Computed values

We ran one-shot HSE06 on r2SCAN+rVV10 orbitals and geometries on a freestanding (110)-oriented ZrO2 thin film 4 cation layers thick, cut from the ferroelectric orthorhombic Pca2_1 phase (uncapped clean surfaces, c-axis polar) (remark: not checked against measurements) and found that its surface energy (mean of both faces) is 1.46 J m⁻², its energy with respect to the bulk monoclinic (P21/c) phase is 906.3 meV per cation and its polymorph energy of the bulk from which the slab was cut, measured from the monoclinic (P21/c) bulk is 62.4 meV per cation.

When a freestanding (011)-oriented Hf0.5Zr0.5O2 thin film 8 cation layers thick, cut from the ferroelectric orthorhombic Pca2_1 phase (polar axis c, Hf and Zr in alternate planes, with 1 × (O replaced by N on the positive face and H⁺ added on the negative face) per 37 Å² cell) is calculated with r2SCAN on r2SCAN+rVV10 geometries (remark: not checked against measurements), the surface energy (mean of both faces, relative to the crystal and free NH3 and H2O at 0 K) is 1.89 J m⁻², the energy measured from bulk monoclinic (P21/c) and reservoirs of free NH3 and H2O at 0 K is 606.3 meV per cation and the polymorph energy of the bulk from which the slab was cut, measured from the monoclinic (P21/c) bulk is 54.6 meV per cation.

We ran LDA on r2SCAN+rVV10 geometries on a freestanding (100)-oriented HfO2 thin film 6 cation layers thick, cut from the ferroelectric orthorhombic Pca2_1 phase (bulk P along [001], NH3 surface density of 2 per 25 Å² on each of the two faces) (remark: not checked against measurements; it may have no barrier to the lower form; only metastable) and found that its surface energy (mean of both faces, relative to the crystal and free NH3 at 0 K) is 0.17 J m⁻², its energy with respect to the bulk monoclinic (P21/c) phase and isolated NH3 at 0 K is 94.6 meV per cation and its adsorption energy per NH3 relative to the bare film (negative if favorable) is -1.369 eV.